First-principles data

Ru(0001), with a quarter layer of O in hcp hollows (2×2), Cl atom (bonded to Zr) of intact adsorbed ZrCl4, coverage 0.99 per nm²; RPBE ΔSCF on r2SCAN+rVV10 geometries (remark: its lab check passed, but had no case like this); core-level Cl 2p3/2 binding energy (from the Fermi level, calibrated to one measured line) 198.47 eV